First-principles data

Al₆Re (No. 63), aluminum self-interstitial (Alᵢ), (Al-Al)_Al dumbbell interstitial, ~⟨1-12⟩ orientation by r2SCAN + dilute-defect thermodynamics with r2SCAN vibrations (remark: not checked against measurements) → log10 of the equilibrium defect concentration per lattice site at 400 °C in the stoichiometric crystal -9.9, lg cd at thermal equilibrium, 400 °C, +0.2 at.% Al off stoichiometry, cd per lattice site -8.7, lg cd at thermal equilibrium, 400 °C, +0.2 at.% Re off stoichiometry, cd per lattice site -11.2
Os₂Al₃ (No. 139), aluminum vacancy defect (VAl), 2-fold Wyckoff position with site symmetry 4/mmm by RPBE + dilute-defect thermodynamics with r2SCAN vibrations (remark: the same calculation in r2SCAN missed its lab check on diffusion in compounds; uses lower magnetic states in which it wasn't relaxed) → log10 of the equilibrium defect concentration per lattice site at 400 °C in the stoichiometric crystal -25.6, lg cd at thermal equilibrium, 400 °C, +0.2 at.% Al off stoichiometry, cd per lattice site -28.7, lg cd at thermal equilibrium, 400 °C, +0.2 at.% Os off stoichiometry, cd per lattice site -22.4